Computed values

## BaAg2In2 (space group P4/nmm, No. 129), (100) surface plane, 4.8 Å slab
PET-OMAD-S (machine-learned potential) results
remark: doubtful: the cells may differ in a second way, such as a distortion that only some of them made, so their differences needn't come from the stated change
γ_surf: 0.65 J/m²